Calculated properties

HSE06 run on ScZr₄N₅, (110) film, t_film ≈ 10 Å, surface ∥ parent {210}_cubic finished: calculated band gap = 0.0 eV
GGA-PBEsol run on Sc₈As₄S₃ [C2/m, No. 12], Zr_Sc (next to 2 As and 3 S), substituted fraction x = 1/16 finished: substitution energy = 0.6 eV
r²SCAN run on La₃Pt₂NiZnSn₂ [Amm2, No. 38] (remark: doubtful: the average over energy may be far from the value at the Fermi level itself, and can even change the other way) finished: density of states within about 0.2 eV of the Fermi level = 0.567 states/eV per atom
SevenNet-l3i5 (machine-learned potential) run on MgHg₂Se₃ [Imm2, No. 44] finished: lowest optical phonon at the zone centre (negative if imaginary) = 26.07 cm⁻¹
HSE06 run on Rb₂HgGeSe₄ [I4̄, No. 82] finished: calculated band gap = 1.9 eV
r²SCAN run on SrMgAgAl₂ [Imm2, No. 44], (010) slab, thickness t = 6.8 Å finished: surface energy = 0.9 J/m2
HSE12s+SOC run on NbWMo4 [Cmm2], (010) surface, 4.5 Å film finished: calculated band gap = 0.0 eV
GGA-PBEsol run on mitrofanovite Pt₃Te₄ [R3̄m, No. 166], S_Te (site 1 of 2), substituted fraction x = 1/16 finished: substitution energy = 0.3 eV